First-principles data

Co3Ni4Pt2, slab model of the (100) surface, with a thickness of about 11 Å, orientation given in the ordered crystal's own axes by PBEsol => mean density of states in a window of roughly ±0.2 eV centred on E_F 1.254 states/eV per atom, spin polarisation in the vicinity of the Fermi level -68.91 %, maximum local spin moment 2.013 Bohr magnetons
Rb3BAs2 [C2/c], (110) surface, 6.5 Å film by HISS (remark: doubtful: it includes the strain energy of another functional's geometry) => surface energy per unit area 0.21 J/m2
LaPdGa5 [P4/mmm], Ce substituting for La, 1 in 4 by r2SCAN => mean density of states in a window of roughly ±0.4 eV centred on E_F 0.484 states/eV per atom
Al2Co3W (101) [P4/mmm], t_film = 5.3 Å by PBEsol => surface energy per unit area 3.13 J/m2